| formula | system | theory | remark | hole Schottky barrier height with polarization pointing toward the interface [eV] |
|---|---|---|---|---|
| ferroelectric o-phase (Pca21) HfO2 (001) layer between two grounded Rh (111) contacts | 8-cation-layer monodomain film, abrupt interfaces, face-centered cubic rhodium strained to match, cubic fluorite as the polarization reference | PBEsol on r2SCAN+rVV10 geometries | the same calculation in HSE06 missed its lab check; the electrode is strained by up to 5.8% | 1.62 |